Computed values

r2SCAN+rVV10 predicts that the Si dangling bond with one back bond each to Ge, O and Si near the SiO2/Si0.5Ge0.5(001) interface (Si0.5Ge0.5 strained to Si) (0.7 Å into the Si0.5Ge0.5 from interface 2, total charge 0, reaction: Si-H + H′2 → Si-H′ + HH′) (remark: one path at one site in one model; the reactants have a lower arrangement; the products have a lower arrangement; the same calculation in HSE06 missed its lab check) has a reaction energy (final less initial state) of 0.20 eV. r2SCAN+rVV10 predicts that the band of the symmetric Ru-F stretch of F bonded to three Ru (3 modes per cell) at the reacting site after the step WF4* → WF3* + F* (earlier: WF6 dissociates at its bond to F, then the fragment gives F to the face) on uncovered (0001) face of ruthenium (1.0 nm² per periodic cell) (remark: such values missed their lab check in r2SCAN+rVV10; the product may have lower forms) has a harmonic wavenumber of the band's lowest mode of 377 cm-1 and a harmonic wavenumber of the band's highest mode of 390 cm-1. optB88-vdW on rev-vdW-DF2 geometries gives an ordered monolayer of the sulfonic acid C18H38O3S (R-SO3H → RSO3* + H*, R = octadecyl, H* on a surface anion) on unmodified GaN (10-10) surface (4.06 molecules per square nanometre, with 2 in the computational cell) (remark: not checked against measurements) a reaction energy per molecule (from the uncoated surface and the gas, negative if favourable) of -5.69 eV. PBEsol on HSE06 geometries gives a W dopant on a Ga site (W_{Ga}) in zinc-blende GaAs (F-43m, cubic) (charge 0, spin 1/2, about D2d symmetry, nucleus: Ga with 4 As at 2.45 to 2.47 Å, 4.02 Å from the atom with the most spin, mean of 4 alike) (remark: the ground state is unsure) a net spin on the atom (in its Voronoi cell) of 0.025 electrons. harmonic transition-state theory on RPBE//rev-vdW-DF2 gives the CH3CHCH2* → CH2CHCH2* + H* elementary reaction on Si-terminated IrSi ((011) facet, axes b < a < c) with an Si precoverage of 15.3 per nm² (slab cell with a surface area of 1.57 nm²) (remark: the surface itself rearranges; the barrier may be too high, as the path starts above the reactants' lowest state; the layer is metastable) a log10 of the forward rate constant in s⁻¹ (200 °C) of -0.9, a log10 of the forward rate constant in s⁻¹ (300 °C) of 1.6 and a log10 of the forward rate constant in s⁻¹ (400 °C) of 3.4. r2SCAN on HSE06 geometries gives Sc on Zr's site in monoclinic ZrO2 (P21/c) (charge +1, spin 1, about C1 symmetry, nucleus: O with 3 Zr at 2.05 to 2.22 Å, 4.08 Å from the atom with the most spin) (remark: a lower, rearranged state exists; in a test radical the isotropic part was over 25% off the all-electron value) an isotropic ¹⁷O hyperfine coupling a of -11.4 MHz and an axial ¹⁷O hyperfine coupling b (A∥ = a + 2b) of -9.60 MHz. DFT-PBEsol predicts that HfO2:Y (Pca2₁, 12.5% cation-site substitution, 3.12% of O sites vacant for charge balance) (polar-phase (111) in-plane lattice, ε_∥ = +2%, this phase in its lowest-energy epitaxial orientation, single quasirandom Hf28Y4O62 supercell) (remark: not checked against measurements) has an energy relative to the polar Pca21 film of 0.0 meV per formula unit. r2SCAN with half a core hole predicts that an O atom (neighbours Zn at 1.85 Å (which has 3 O), Zn at 1.89 Å (4 O), Zn at 1.89 Å (4 O); 3.74 Å from the defect) at an O vacancy (charge 0; the missing O was bonded to 1 In and 3 Zn; nearest metals Zn at 1.8 Å, Zn at 1.9 Å, In at 2.2 Å, Zn at 2.8 Å and Zn at 3.4 Å) in amorphous In-Zn-O with In:Zn = 1:3 (broadening of 1 eV, energy axis shifted so the ZnO peak matches experiment) (remark: not checked against measurements; a learned potential made the glass) has a peak cross-section of the O K-edge absorption (1st of 4 peaks) of 0.91 Mb, a peak cross-section of the O K-edge absorption (2nd of 4 peaks) of 1.26 Mb, a peak cross-section of the O K-edge absorption (3rd of 4 peaks) of 0.65 Mb and a peak cross-section of the O K-edge absorption (4th of 4 peaks) of 0.48 Mb. binary-encounter-Bethe (BEB) theory on G0W0 levels//ωB97X-D3(BJ) predicts that gaseous Al(allyl) (name: (allyl)aluminium) (remark: not checked against measurements) has an electron-impact ionization rate coefficient (Maxwellian electrons, kT = 2 eV) of 1e-15 m³/s, an electron-impact ionization rate coefficient (Maxwellian electrons, kT = 3 eV) of 5.7e-15 m³/s, an electron-impact ionization rate coefficient (Maxwellian electrons, kT = 5 eV) of 2.7e-14 m³/s and an electron-impact ionization rate coefficient (Maxwellian electrons, kT = 10 eV) of 1.1e-13 m³/s. DFT (r2SCAN) gives interstitial O in β-Ga2O3 (C2/m) (net spin 1 μB at charge +1 and 0 μB at charge 0) a mass-weighted displacement ΔQ between the charge states (+1/0) of 3.06 amu^½ Å and a largest displacement of an atom between the charge states (+1/0) of 0.34 Å. hybrid DFT (HSE06) predicts that a substitutional Ga impurity next to a substitutional In impurity (Ga_{Si}–In_{Si}) in Si-I (spin magnetic moments of 1 and 0 μB in charge states -1 and -2, respectively) (remark: the pair isn't bound at some charges; such barriers missed their lab check, and real ones can be far lower) has a classical capture barrier from the configuration-coordinate curves (electron capture at charge -1) of 0.03 eV, a Marcus capture barrier (electron capture at charge -1) of 0.03 eV and a Marcus capture barrier (hole capture at charge -2) of 1.17 eV. DD-PBE0 predicts that F_O in amorphous In-Ga-Zn-O (In:Ga:Zn = 10:1:1) (O site with d(O–Ga) = 1.87 Å and d(O–In) = 2.19, 2.31 Å in the defect-free cell) (remark: a learned potential made the glass; not checked against measurements; one site in one model) has a Fermi level, counted upwards from the conduction band minimum, at which the ion takes two electrons and parts into a neutral O vacancy and a distant ion (charge +1) of 0.93 eV. harmonic transition-state theory on rev-vdW-DF2 predicts that the decomposition of Al(CH3)* to Al* + CH3* over Rh(100) (remark: this method missed its lab check on barriers) has a log10 of the forward rate constant in s⁻¹ (200 °C) of 5.8, a log10 of the forward rate constant in s⁻¹ (300 °C) of 6.9, a log10 of the forward rate constant in s⁻¹ (400 °C) of 7.6 and a log10 of the backward rate constant in s⁻¹ (300 °C, per site at unit coverages) of 9.8. RPBE gives V_O near the HfO2/GaAs(001) interface (Ga-terminated GaAs) (0.1 Å into the GaAs from interface 1, the upper cation-terminated (001) face of GaAs against HfO2, total charge 0, reaction: the O vacancy + H2 → 2 H on its cations) (remark: one path at one site in one model; not checked against measurements) a forward barrier of 1.50 eV. r2SCAN+rVV10 predicts that a surface Ti atom (bonded to 4 O and 2 F, and to O of the adsorbate; 1.5 Å below the adsorbate-free surface's top heavy atom) beside intact adsorbed MeOH on fluorinated rutile TiO2(110), with 5.2 terminal F and 5.2 bridging F per nm² (coverage 0.87 per nm²) (remark: one of several forms of this termination; the surface is metastable, as it has a lower form) has a shortest bond length Ti-O of 1.79 Å, a longest bond length Ti-O of 2.10 Å, a bond length Ti-F of 1.96 Å and a bond length Ti-O (to the adsorbate) of 2.18 Å. DFT (r2SCAN) predicts that an O atom (bonded to 2 Ga and 2 Zn; 2.93 Å from the defect) at an O vacancy (charge 0; the missing O was bonded to 1 In, 1 Ga and 2 Zn; nearest metals Zn at 1.7 Å, In at 1.7 Å, Zn at 1.8 Å, Ga at 2.4 Å and Ga at 3.6 Å) in amorphous In-Ga-Zn oxide (In:Ga:Zn = 1:4:1) (remark: such values missed their lab check; a learned potential made the glass) has a quadrupole coupling C_Q of ¹⁷O of -1.67 MHz and a field-gradient asymmetry η of 0.06. HSE06 on r2SCAN geometries predicts that an O atom (bonded to 3 In and 1 Zn; 2.77 Å from the defect) at an O vacancy (charge +2; the missing O was bonded to 4 In; nearest metals In at 2.3 Å, In at 2.4 Å, In at 2.5 Å, In at 2.6 Å and Ga at 3.5 Å) in amorphous InGaZnO_x (In/Ga/Zn molar ratio 3/1/2) (remark: such values missed their lab check; a learned potential made the glass) has a quadrupole coupling C_Q of ¹⁷O of 3.88 MHz. LC-ωPBE-D3(BJ)/SMD//B3LYP-D4 predicts that the cleavage of the Zr–O bond by aqueous HF2⁻ in the Zr(OH)3-OZr(OH)3 cluster model of ZrO2 (6 addl. explicit H2O, 1 M etchant, alt. path (not lowest found), ligand association at the metal first) (remark: this method missed its lab check; the metal has fewer neighbors than in many solids, so may react far more easily than its film; the metal may hold too few waters; ωB97M-V's barriers on metals are below measured ones; forms with a further bridge, which can be much lower, were left out) has a Gibbs energy barrier at 25 °C (largest rise from the reactants or any minimum reached first) of 59.6 kJ/mol. HSE06 on r2SCAN geometries gives an In atom (neighbours O at 2.09, 2.09, 2.15, 2.20 and 2.24 Å; nearest metal In at 3.26 Å; 4.94 Å from the defect) at an O vacancy holding one H (charge 0; as H on metal; the missing O was bonded to 1 In and 2 Ga; nearest metals Ga at 1.8 Å, Ga at 2.0 Å, In at 2.4 Å, Zn at 3.3 Å and In at 3.6 Å) in amorphous InGaZnO_x (In/Ga/Zn molar ratio 1/3/2) (remark: a learned potential made the glass; this form is never the stable one in HSE06) a net s spin on the atom (in its PAW sphere) of 0.004 electrons, a net p spin on the atom (in its PAW sphere) of 0.000 electrons and a net d spin on the atom (in its PAW sphere) of 0.001 electrons. r2SCAN+rVV10 predicts that a W dopant on a Pb site (W_{Pb}) in rock-salt PbSe has a distance from the W atom to its nearest neighbour, Se (charge +4) of 2.53 Å, a displacement of the W atom from the lattice site (charge +4) of 0.02 Å, a distance from the W atom to its nearest neighbour, Se (charge +3) of 2.58 Å, a displacement of the W atom from the lattice site (charge +3) of 0.06 Å, a distance from the W atom to its nearest neighbour, Se (charge +2) of 2.61 Å and a displacement of the W atom from the lattice site (charge +2) of 0.05 Å. r2SCAN on HSE06 geometries gives a S dopant on an O site next to a Si vacancy (S_{O}–V_{Si}) in alpha-quartz SiO2 (charge -1, spin 1/2, about C1 symmetry, nucleus: O with 1 Si at 1.58 Å, 2.22 Å from the atom with the most spin) (remark: this charge is never the stable one) a quadrupole coupling eQVzz/h of ¹⁷O of -5.03 MHz and a net spin on the atom (in its Voronoi cell) of 0.281 electrons. rev-vdW-DF2 gives the band of the O-H stretch of weakly hydrogen-bonded OH bonded to Ga (one mode per cell) at the reacting site before the step O-H* + Si2Cl6 → O-Si(SiCl3)Cl2* + HCl (SiCl3 = trichlorosilyl) on amorphous InGaZnO4 surface with 6.9 OH groups per nm² (1.2 nm² per periodic cell) (remark: such values missed their lab check in r2SCAN+rVV10; one small patch, and a learned potential made the glass) a harmonic wavenumber of 3661 cm-1. r2SCAN+rVV10 gives the reaction AsH2C(CH3)3(g) → AsHC(CH3)3* + H* (dissociative adsorption; AsHC(CH3)3 goes to the In atom and H to the As atom) at two bonded surface atoms (bare In and bare As) on clean InAs(110) (1.57 nm² cell) a length of the new As-In bond in the product of 2.63 Å and a length of the new H-As bond in the product of 1.51 Å. HSE06//r2SCAN+rVV10 predicts that the reaction HCl(g) → HCl(surface, split or whole) on hydroxyl-covered MgO(111) with a starting bridging OH coverage of 13.1 nm⁻², after HCl adsorption to 8.7 nm⁻² (0.92 nm² slab cell) (remark: not checked against measurements; a rebuilt layer, which a real surface needn't reach) has a mean reaction energy (from zero up to this coverage) of -0.60 eV and a mean reaction energy (from 6.6 per nm² up to this coverage) of -0.41 eV. RPBE//rev-vdW-DF2 predicts that SiH3N(CH3)2* → N(CH3)2* + SiH3* on tetragonal MoSi2(112) (Si-terminated) with 8.1 Cl/nm² preadsorbed (slab cell with a surface area of 1.24 nm²) (remark: the surface itself rearranges; the layer has a lower arrangement that the search missed; the layer rearranges into a higher form than its reference, and a lower one may exist; may include a further rebuilding of the surface; the reactant is unbound in this method, so this means little) has an activation barrier from the adsorbed reactant of 4.40 eV. r2SCAN molecular dynamics gives the recoil ejection of V from the surface of pristine (100) facet of VN (PKA: V with 5 V–N bonds to the surface, depth from topmost atom: 0.33 Å, direction: outward normal, cell: 0.67 nm², temperature: 0 K) (remark: not checked against measurements; r2SCAN probably overstates the slab's magnetism; the free atom's calculated spin isn't the real one's; from the kinematics of one elastic head-on hit from behind, so not a sputtering threshold) a minimum He ion energy to give the threshold recoil of 29.8 eV, a minimum Ne ion energy to give the threshold recoil of 9.91 eV, a minimum Ar ion energy to give the threshold recoil of 8.18 eV, a minimum Kr ion energy to give the threshold recoil of 8.57 eV, a minimum Xe ion energy to give the threshold recoil of 10.0 eV and a minimum electron energy to give the threshold recoil of 162 keV. transition-state theory on HSE06-D3(BJ)//r2SCAN+rVV10 with a CCSD(T) cluster correction gives the reaction N-H* + SiMe4 → N-SiMe3* + CH4 (first ligand exchange) on β-Si3N4(0001) (NH2: 6.0/nm², NH: 6.0/nm²) (A_cell = 1.50 nm²) (remark: r2SCAN+rVV10 missed its lab check on barriers) a log10 of the rate constant of crossing the barrier in s⁻¹ (from the adsorbed state, 100 °C) of -19.3, a log10 of the rate constant of crossing the barrier in s⁻¹ (from the adsorbed state, 200 °C) of -12.6, a log10 of the rate constant of crossing the barrier in s⁻¹ (from the adsorbed state, 300 °C) of -8.3 and a log10 of the rate constant of crossing the barrier in s⁻¹ (from the adsorbed state, 400 °C) of -5.3. hybrid DFT (HSE06) gives a K dopant on a Cd site (K_{Cd}) in zinc-blende CdS (remark: not checked against measurements) a lowest stable charge of -1 e. optB88-vdW on rev-vdW-DF2 geometries predicts that an ordered monolayer of the carboxylic acid C12H25NO2 (R-COOH → RCOO* + H*, R = 11-aminoundecyl, H* on a surface anion) on clean monoclinic HfO2(001) (3.79 molecules per square nanometre, with 1 in the computational cell) (remark: this kind of calculation missed its lab check; such changes were mostly too negative; the surface may rebuild to a lower form; includes a rearrangement of the surface) has a change in work function on coating (the step in the vacuum level, with no band bending) of -2.79 eV. PBE0-D3(BJ)/SMD//B3LYP-D4 with no outer waters gives the aqueous conversion of [WO2(C4H4O5)(OH)]⁻ (distorted octahedral, singlet, ligand bound by 1 alcohol O and 2 carboxyl O, protonated at carboxyl O) to [WO2(C4H4O5)(OH)]⁻ (trigonal bipyramidal, singlet, ligand bound by 1 alcohol O and 1 carboxyl O, protonated at carboxyl O) (ligand, in any protonation state: L-malate) (remark: not checked against measurements) a standard Gibbs energy change at 25 °C of 7.1 kJ/mol. optB88-vdW//rev-vdW-DF2 predicts that the reaction Ni(iPr-dad)2(g) + Si2H6(g) → NiSi2(s) + 2 iPr-dad(g) + 3 H2(g) (iPr-dad: 1,4-diisopropyl-1,4-diazabutadiene) (remark: this method missed its lab check, putting depositions too far uphill) has an electronic reaction energy of -0.29 eV, a reaction free energy with each gas at 1 bar (200 °C) of -2.43 eV, a reaction free energy with each gas at 1 bar (300 °C) of -2.84 eV and a reaction free energy with each gas at 1 bar (400 °C) of -3.25 eV. DFT-PBEsol gives the band of the C-H stretch of CH3 bonded to N (the 3rd highest in wavenumber of 3 such; one mode per cell) at the reacting site after the step Hf(NMe2)4 → Hf(NMe2)3* + NMe2* on p(2×2) asymmetric-dimer phase of bare Ge(100) (1.3 nm² per periodic cell) (remark: another conformer than in r2SCAN+rVV10; the product may have lower forms) a harmonic wavenumber of 2822 cm-1.